transition-state theory on optB88-vdW//r2SCAN+rVV10 predicts that the reaction MoF6 → MoF5* + F* at a full inhibitor layer of acetic acid (bound by AcOH → C2H3O* + O* + ½ H2; 3.9 per nm²) on bare Mo(110) (1.54 nm² cell, gas at 10 Pa) (remark: not checked against measurements; from a constrained structure, not a true saddle; other bonds change too; the adsorbed precursor is ionized, so this holds only at about one per cell; the product can fall back, so it assumes a further step that takes 1 s; with estimated vibrations) has a log10 of the site-normalized net reaction rate in s⁻¹ at 250 °C, with competing channels neglected of 3.8, a log10 of the site-normalized net reaction rate in s⁻¹ at 400 °C, with competing channels neglected of 0.4 and a log10 of the site-normalized net reaction rate in s⁻¹ at 550 °C, with competing channels neglected of -1.9.
transition-state theory on ωB97M-V//r2SCAN+rVV10 gives the reaction O-H* + HfCl4 → O-HfCl3* + HCl at a full inhibitor layer of aniline (bound by aniline + NH2* → C6H6N* + NH3; 3.8 per nm²) on aminated monoclinic HfO2(001) surface with 3.8 NH2 and 3.8 OH groups per nm² (all in bridging sites) (1.06 nm² cell, gas at 10 Pa) (remark: not checked against measurements; from a constrained structure, not a true saddle; the slab has a lower form; the true top may be higher; with estimated vibrations) a log10 of the site-normalized net reaction rate in s⁻¹ at 150 °C, with competing channels neglected of -15.9, a log10 of the site-normalized net reaction rate in s⁻¹ at 250 °C, with competing channels neglected of -12.2 and a log10 of the site-normalized net reaction rate in s⁻¹ at 350 °C, with competing channels neglected of -10.3.
transition-state theory on optB88-vdW//r2SCAN+rVV10 gives the reaction [C6H6N]* + HfCl4 → Cl* + [C6H6N]HfCl3* at a full inhibitor layer of aniline (bound by aniline → C6H6N* + ½ H2; 3.5 per nm²), less one molecule per cell, on (110) face of tungsten with a half monolayer of atomic oxygen adsorbed in threefold hollow positions (2×1 periodicity) (1.70 nm² cell, gas at 10 Pa) (remark: not checked against measurements; from a constrained structure, not a true saddle; other bonds change too; the product can fall back, so it assumes a further step that takes 1 s; with estimated vibrations) a log10 of the site-normalized net reaction rate in s⁻¹ at 150 °C, with competing channels neglected of 4.0, a log10 of the site-normalized net reaction rate in s⁻¹ at 250 °C, with competing channels neglected of 1.3 and a log10 of the site-normalized net reaction rate in s⁻¹ at 350 °C, with competing channels neglected of -1.1.
transition-state theory on rev-vdW-DF2//r2SCAN+rVV10 gives the reaction Hf(NMe2)4 → Hf(NMe2)3* + NMe2* (Hf(NMe2)4 = tetrakis(dimethylamido)hafnium) on Rh(111) (clean surface) (0.99 nm² cell, gas at 10 Pa) (remark: this method missed its lab check on sticking probabilities; crowded by its periodic images; its electronic state is in doubt; r2SCAN+rVV10's magnetism here may be an artefact; the product can fall back, so it assumes a further step that takes 1 s; with estimated vibrations) a log10 of the site-normalized net reaction rate in s⁻¹ at 150 °C, with competing channels neglected of -7.6, a log10 of the site-normalized net reaction rate in s⁻¹ at 250 °C, with competing channels neglected of -6.2, a log10 of the site-normalized net reaction rate in s⁻¹ at 350 °C, with competing channels neglected of -5.3 and a log10 of the site-normalized net reaction rate in s⁻¹ at 450 °C, with competing channels neglected of -4.6.
transition-state theory on r2SCAN+rVV10 gives the reaction [C4H9S]* + HfI4 → I* + [C4H9S]HfI3 at a full inhibitor layer of butanethiol (bound by BuSH → C4H9S* + ½ H2; 6.1 per nm²), less one molecule per cell, on Cu(111) (clean surface) (1.48 nm² cell, gas at 10 Pa) (remark: not checked against measurements; from a constrained structure, not a true saddle; the separated products may be too high; with estimated vibrations) a log10 of the site-normalized net reaction rate in s⁻¹ at 150 °C, with competing channels neglected of -10.7, a log10 of the site-normalized net reaction rate in s⁻¹ at 250 °C, with competing channels neglected of -9.0 and a log10 of the site-normalized net reaction rate in s⁻¹ at 350 °C, with competing channels neglected of -7.7.
transition-state theory on r2SCAN+rVV10 predicts that the reaction PC4H10O3* → C4H8 + PH2O3* at a full inhibitor layer of butylphosphonic acid (bound by BuPO3H2 → PC4H10O3* + ½ H2; 5.6 per nm²) on clean (100)-oriented TiN surface (1.78 nm² cell) (remark: this method missed its lab check on layers' densities and losses; faster ways of decomposing weren't searched; other bonds change too; the products may lie far above their lowest places; the saddle may be that of another motion; with estimated vibrations) has a log10 of the site-normalized net reaction rate in s⁻¹ at 150 °C, with competing channels neglected of -40.6, a log10 of the site-normalized net reaction rate in s⁻¹ at 250 °C, with competing channels neglected of -30.3, a log10 of the site-normalized net reaction rate in s⁻¹ at 350 °C, with competing channels neglected of -23.3 and a log10 of the site-normalized net reaction rate in s⁻¹ at 450 °C, with competing channels neglected of -18.2.
transition-state theory on optB88-vdW//r2SCAN+rVV10 gives the reaction HfCp2Me2 → C12H15Hf* + H* (by C-H scission; HfCp2Me2 = bis(cyclopentadienyl)dimethylhafnium) at a full inhibitor layer of trimethoxy(propyl)silane (bound by Si(nPr)(OMe)3 → SiC6H15O3* + ½ H2; 1.9 per nm²) on bare Ru(0001) (1.57 nm² cell, gas at 10 Pa) (remark: not checked against measurements; an unconfirmed saddle; assumes that the H is carried off; the inhibitors move aside, over an unknown barrier; with estimated vibrations) a log10 of the site-normalized net reaction rate in s⁻¹ at 150 °C, with competing channels neglected of -9.9, a log10 of the site-normalized net reaction rate in s⁻¹ at 250 °C, with competing channels neglected of -8.7 and a log10 of the site-normalized net reaction rate in s⁻¹ at 350 °C, with competing channels neglected of -7.8.
transition-state theory on rev-vdW-DF2//r2SCAN+rVV10 predicts that the reaction N-H* + Ru(PhEt)(Et-chd) → N-Ru(Et-chd)(PhEt·H)* (Ru(PhEt)(Et-chd) = (1-ethyl-1,4-cyclohexadiene)(ethylbenzene)ruthenium) on amorphous Si3N4 with 4.3 F and 4.3 NH per nm² (1.16 nm² cell, gas at 10 Pa) (remark: this method missed its lab check on sticking probabilities; a higher saddle may lie on the way; a lower path may exist; crowded by its periodic images; its edge-sharing tetrahedra may be unusually reactive; one patch of a glass that a learned potential made; the product can fall back, so it assumes a further step that takes 1 s; the slab has a lower form; with estimated vibrations) has a log10 of the site-normalized net reaction rate in s⁻¹ at 150 °C, with competing channels neglected of -17.9, a log10 of the site-normalized net reaction rate in s⁻¹ at 250 °C, with competing channels neglected of -17.4, a log10 of the site-normalized net reaction rate in s⁻¹ at 350 °C, with competing channels neglected of -17.1 and a log10 of the site-normalized net reaction rate in s⁻¹ at 450 °C, with competing channels neglected of -16.9.
transition-state theory on rev-vdW-DF2//r2SCAN+rVV10 gives the reaction O-H* + MoCl5 → O-MoCl4* + HCl at a full inhibitor layer of acetic acid (bound by AcOH + OH* → C2H3O2* + H2O; 4.1 per nm²), less one molecule per cell, on amorphous MoO3 with 4.1 × 10¹⁴ OH/cm² (model of Mo native oxide) (1.46 nm² cell, gas at 10 Pa) (remark: not checked against measurements; a structure isn't fully relaxed; from a constrained structure, not a true saddle; one patch of a glass that a learned potential made; the products lie above the transition state; the reference layer relaxed to a lower form; with estimated vibrations) a log10 of the site-normalized net reaction rate in s⁻¹ at 250 °C, with competing channels neglected of 2.4, a log10 of the site-normalized net reaction rate in s⁻¹ at 400 °C, with competing channels neglected of 2.0 and a log10 of the site-normalized net reaction rate in s⁻¹ at 550 °C, with competing channels neglected of 1.6.
transition-state theory on ωB97M-V//r2SCAN+rVV10 predicts that the reaction Si-H* + Ru(PhEt)(Et-chd) → Si-Ru(Et-chd)(PhEt·H)* (Ru(PhEt)(Et-chd) = (1-ethyl-1,4-cyclohexadiene)(ethylbenzene)ruthenium) on low-cristobalite SiO2(101) carrying 4.9 Si-H moieties per nm² (1.63 nm² cell, gas at 10 Pa) (remark: r2SCAN+rVV10 missed its lab check on sticking probabilities; a lower path may exist; the path runs on past a lower product; the product can fall back, so it assumes a further step that takes 1 s; with estimated vibrations) has a log10 of the site-normalized net reaction rate in s⁻¹ at 150 °C, with competing channels neglected of -18.3, a log10 of the site-normalized net reaction rate in s⁻¹ at 250 °C, with competing channels neglected of -17.4, a log10 of the site-normalized net reaction rate in s⁻¹ at 350 °C, with competing channels neglected of -16.8 and a log10 of the site-normalized net reaction rate in s⁻¹ at 450 °C, with competing channels neglected of -16.3.
transition-state theory on r2SCAN+rVV10 predicts that the reaction [C6H6N]* + MoO2Cl2 → Cl* + [C6H6N]MoO2Cl at a full inhibitor layer of aniline (bound by aniline + OH* → C6H6N* + H2O; 3.3 per nm²) on hydroxylated hexagonal La2O3(0001) (10.0 OH/nm²) (1.20 nm² cell, gas at 10 Pa) (remark: not checked against measurements; from a constrained structure, not a true saddle; other bonds change too; the constraint may raise the top; the separated products may be too high; the slab has a lower form; the surface has many forms, and lower ones may exist; with estimated vibrations) has a log10 of the site-normalized net reaction rate in s⁻¹ at 250 °C, with competing channels neglected of 1.1, a log10 of the site-normalized net reaction rate in s⁻¹ at 400 °C, with competing channels neglected of 0.6 and a log10 of the site-normalized net reaction rate in s⁻¹ at 550 °C, with competing channels neglected of 0.2.
transition-state theory on r2SCAN+rVV10 predicts that the reaction Ru(tmm)(CO)3 → Ru(tmm)(CO)2* + CO (Ru(tmm)(CO)3 = tricarbonyl(trimethylenemethane)ruthenium) at a full inhibitor layer of aniline (bound by aniline + OH* → C6H6N* + H2O; 4.3 per nm²) on amorphous InGaZnO4 surface with an OH density of 6.9 nm⁻² (1.16 nm² cell, gas at 10 Pa) (remark: not checked against measurements; from a constrained structure, not a true saddle; one patch of a glass that a learned potential made; the final products' energy is unknown; the slab has a lower form; with estimated vibrations) has a log10 of the site-normalized net reaction rate in s⁻¹ at 150 °C, with competing channels neglected of -50.4, a log10 of the site-normalized net reaction rate in s⁻¹ at 250 °C, with competing channels neglected of -40.9 and a log10 of the site-normalized net reaction rate in s⁻¹ at 350 °C, with competing channels neglected of -34.4.
transition-state theory on rev-vdW-DF2//r2SCAN+rVV10 gives the reaction C6H17N2Si* + H2O → SiMe2(NMe2)2 + OH* at a full inhibitor layer of bis(dimethylamino)dimethylsilane (bound by SiMe2(NMe2)2 → SiC6H17N2* + ½ H2; 1.2 per nm²) on Pt(111) (clean surface) (1.67 nm² cell, gas at 10 Pa) (remark: r2SCAN+rVV10 missed its lab check on layers' densities and losses; the loss may only thin the layer) a log10 of the site-normalized net reaction rate in s⁻¹ at 150 °C, with competing channels neglected of -13.0, a log10 of the site-normalized net reaction rate in s⁻¹ at 250 °C, with competing channels neglected of -10.2, a log10 of the site-normalized net reaction rate in s⁻¹ at 350 °C, with competing channels neglected of -8.3 and a log10 of the site-normalized net reaction rate in s⁻¹ at 450 °C, with competing channels neglected of -6.9.
transition-state theory on HSE06-D3(BJ)//r2SCAN+rVV10 predicts that the reaction Si-H* + Mo(NtBu)2(NMe2)2 → Si-NMe2* + MoH(NtBu)2(NMe2) (Mo(NtBu)2(NMe2)2 = bis(tert-butylimido)bis(dimethylamido)molybdenum) on Si(100)-2×1:H, with a single H on every dimer atom (2.36 nm² cell, gas at 10 Pa) (remark: r2SCAN+rVV10 missed its lab check on sticking probabilities; a lower path may exist; with estimated vibrations) has a log10 of the site-normalized net reaction rate in s⁻¹ at 150 °C, with competing channels neglected of -3.9, a log10 of the site-normalized net reaction rate in s⁻¹ at 250 °C, with competing channels neglected of -3.6, a log10 of the site-normalized net reaction rate in s⁻¹ at 350 °C, with competing channels neglected of -3.4 and a log10 of the site-normalized net reaction rate in s⁻¹ at 450 °C, with competing channels neglected of -3.2.
transition-state theory on r2SCAN+rVV10 gives the reaction Ru(EtCp)2 → Ru(EtCp)* + EtCp* (Ru(EtCp)2 = bis(ethylcyclopentadienyl)ruthenium) on distorted cubic TaN(100), bare (1.54 nm² cell, gas at 10 Pa) (remark: this method missed its lab check on sticking probabilities; a higher saddle may lie on the way; a structure isn't fully relaxed; the ideal slab's distortion is peculiar to this cell; the saddle may be that of another motion) a log10 of the site-normalized net reaction rate in s⁻¹ at 150 °C, with competing channels neglected of 1.8, a log10 of the site-normalized net reaction rate in s⁻¹ at 250 °C, with competing channels neglected of 1.4, a log10 of the site-normalized net reaction rate in s⁻¹ at 350 °C, with competing channels neglected of 1.0 and a log10 of the site-normalized net reaction rate in s⁻¹ at 450 °C, with competing channels neglected of 0.7.
transition-state theory on HSE06-D3(BJ)//r2SCAN+rVV10 predicts that the reaction O-H* + MoO2(acac)2 → O-MoO2(acac)* + Hacac (MoO2(acac)2 = bis(acetylacetonato)dioxomolybdenum) at a full inhibitor layer of acetic acid (bound by AcOH + OH* → C2H3O2* + H2O; 5.4 per nm²) on amorphous Al2O3 surface with an OH density of 7.2 nm⁻² (1.11 nm² cell, gas at 10 Pa) (remark: not checked against measurements; crowded by its periodic images; one patch of a glass that a learned potential made; the inhibitors move aside, over an unknown barrier; the reference layer relaxed to a lower form; the slab has a lower form; with estimated vibrations) has a log10 of the site-normalized net reaction rate in s⁻¹ at 150 °C, with competing channels neglected of -26.6, a log10 of the site-normalized net reaction rate in s⁻¹ at 250 °C, with competing channels neglected of -22.4 and a log10 of the site-normalized net reaction rate in s⁻¹ at 350 °C, with competing channels neglected of -19.5.